DFT results

## B₂Fe₂K₂O₇ in #150
r2SCAN+U results
mean atoms-in-molecules (AIM) basin volume for K: 20.1 Å³
mean atoms-in-molecules (AIM) basin volume for Fe: 9.8 Å³
mean atoms-in-molecules (AIM) basin volume for B: 1.8 Å³
mean atoms-in-molecules (AIM) basin volume for O: 18.0 Å³

## Ca₂Ga₄Ir₃Pd in #115
r2SCAN results
mean atoms-in-molecules (AIM) basin volume for Ca: 13.4 Å³
mean atoms-in-molecules (AIM) basin volume for Ir: 26.1 Å³
mean atoms-in-molecules (AIM) basin volume for Pd: 20.0 Å³
mean atoms-in-molecules (AIM) basin volume for Ga: 14.3 Å³

## Eu2B5O9(OH)·H2O in P1
r2SCAN results
mean atoms-in-molecules (AIM) basin volume for Eu: 18.5 Å³
mean atoms-in-molecules (AIM) basin volume for H: 2.1 Å³
mean atoms-in-molecules (AIM) basin volume for B: 1.3 Å³
mean atoms-in-molecules (AIM) basin volume for O: 14.3 Å³

## Ba3Ce2ThAs6 in C2/m
r2SCAN+rVV10 results
mean atoms-in-molecules (AIM) basin volume for Ba: 28.5 Å³
mean atoms-in-molecules (AIM) basin volume for Ce: 21.2 Å³
mean atoms-in-molecules (AIM) basin volume for Th: 23.9 Å³
mean atoms-in-molecules (AIM) basin volume for As: 36.8 Å³

## C₆H₁₆Cl₂N₂Pd in #9
r2SCAN+rVV10 results
mean atoms-in-molecules (AIM) basin volume for N: 8.0 Å³
mean atoms-in-molecules (AIM) basin volume for H: 6.1 Å³
mean atoms-in-molecules (AIM) basin volume for Pd: 20.3 Å³
mean atoms-in-molecules (AIM) basin volume for C: 8.6 Å³
mean atoms-in-molecules (AIM) basin volume for Cl: 30.9 Å³

## I₄MoOTl in #5
r2SCAN+U+rVV10 results
mean atoms-in-molecules (AIM) basin volume for Tl: 30.0 Å³
mean atoms-in-molecules (AIM) basin volume for Mo: 13.5 Å³
mean atoms-in-molecules (AIM) basin volume for O: 14.2 Å³
mean atoms-in-molecules (AIM) basin volume for I: 41.8 Å³

## Bi₂Fr₂InK in #72
r2SCAN+rVV10 results
mean atoms-in-molecules (AIM) basin volume for Fr: 50.7 Å³
mean atoms-in-molecules (AIM) basin volume for K: 23.1 Å³
mean atoms-in-molecules (AIM) basin volume for In: 28.0 Å³
mean atoms-in-molecules (AIM) basin volume for Bi: 57.9 Å³

## Ca₂Ge₃NbPt₄ in #115
r2SCAN results
mean atoms-in-molecules (AIM) basin volume for Ca: 13.2 Å³
mean atoms-in-molecules (AIM) basin volume for Nb: 15.2 Å³
mean atoms-in-molecules (AIM) basin volume for Pt: 24.1 Å³
mean atoms-in-molecules (AIM) basin volume for Ge: 16.7 Å³

## YMgPdZn in F-43m
r2SCAN results
mean atoms-in-molecules (AIM) basin volume for Y: 15.4 Å³
mean atoms-in-molecules (AIM) basin volume for Mg: 6.7 Å³
mean atoms-in-molecules (AIM) basin volume for Pd: 30.4 Å³
mean atoms-in-molecules (AIM) basin volume for Zn: 24.9 Å³

## CMgSc₂ in #194
r2SCAN results
mean atoms-in-molecules (AIM) basin volume for Sc: 13.0 Å³
mean atoms-in-molecules (AIM) basin volume for Mg: 33.0 Å³
mean atoms-in-molecules (AIM) basin volume for C: 18.5 Å³

## K2WOCl5 in I4mm
r2SCAN+U+rVV10 results
mean atoms-in-molecules (AIM) basin volume for K: 21.5 Å³
mean atoms-in-molecules (AIM) basin volume for W: 11.5 Å³
mean atoms-in-molecules (AIM) basin volume for O: 19.8 Å³
mean atoms-in-molecules (AIM) basin volume for Cl: 29.6 Å³

## As₂Fr₃LaO₈ in #164
r2SCAN results
mean atoms-in-molecules (AIM) basin volume for Fr: 38.5 Å³
mean atoms-in-molecules (AIM) basin volume for La: 19.0 Å³
mean atoms-in-molecules (AIM) basin volume for As: 7.6 Å³
mean atoms-in-molecules (AIM) basin volume for O: 17.9 Å³